Computed values

With r2SCAN ΔSCF on r2SCAN+rVV10 geometries, we obtain for a surface Ir atom (bonded to 9 Ir, and to Hf of the adsorbate; level with the adsorbate-free surface's top heavy atom; one of 2 alike) beside the adsorbed product of the step HfCl4 → HfCl3* + Cl* on bare Ir(111) slab (coverage 0.98 per nm²) (remark: its lab check passed, but had no case like this; the product may have lower forms) an Ir 4f7/2 core-level binding energy relative to E_F (calibrated against one experimental peak) of 60.26 eV, an Ir 4f7/2 binding energy shift relative to the substrate peak of -0.55 eV, an Ir 4f7/2 CLS in the initial-state approximation, relative to the substrate peak of -0.60 eV and a final-state (screening) contribution to the Ir 4f7/2 binding energy shift from the substrate line of 0.05 eV.